## Sr3ZnTaNbO9 (P3m1)
SCAN+rVV10 results
remark: doubtful
hole conductivity effective mass (directional harmonic mean): 0.751 m_0

## TeP2O6F2 (P-3, trigonal)
r²SCAN+D3(BJ) results
hole conductivity effective mass (directional harmonic mean): 2.870 m_0

## Be2SeTe (I-42d, tetragonal)
PBEsol results
hole conductivity effective mass (directional harmonic mean): 0.393 m_0
Voigt–Reuss–Hill shear modulus: 46.77 GPa
Hill-averaged Young's modulus: 114.4 GPa
elastic stiffness c11: 114.1 GPa
elastic stiffness c12: 45.97 GPa

## RbCsH2Cl4 (I422, tetragonal)
HISS+SOC results
remark: doubtful
hole conductivity effective mass (directional harmonic mean): 1.726 m_0

## InNi2Ti2Sb (I-42d, tetragonal)
r2SCAN results
hole conductivity effective mass (directional harmonic mean): 0.899 m_0

## Ca2AgGaSe4 (I-42m)
PBEsol results
hole conductivity effective mass (directional harmonic mean): 2.168 m_0
elastic stiffness c11: 46.52 GPa
elastic stiffness c12: 42.12 GPa
elastic stiffness c13: 40.20 GPa
elastic stiffness c33: 56.65 GPa
elastic stiffness c44: -2.71 GPa

## LiRbH2Br4 (I222, orthorhombic)
AM05 results
hole conductivity effective mass (directional harmonic mean): 1.402 m_0

## Al3InP2Sb2 (P3m1, trigonal)
r2SCAN results
hole conductivity effective mass (directional harmonic mean): 0.274 m_0

## Pt2HfS3Se3 (Cm, monoclinic), isolated sheet, layer number N = 1
rVV10 results
hole conductivity effective mass (directional harmonic mean): 0.241 m_0

## Zn4Mg2GeO8 (I4/mmm, tetragonal)
LDA results
hole conductivity effective mass (directional harmonic mean): 0.815 m_0

## InKAs (P-1, triclinic)
HSE06 results
hole conductivity effective mass (directional harmonic mean): 0.691 m_0

## ZnHgSe2 (Pna2_1, orthorhombic)
r2SCAN results
hole conductivity effective mass (directional harmonic mean): 0.152 m_0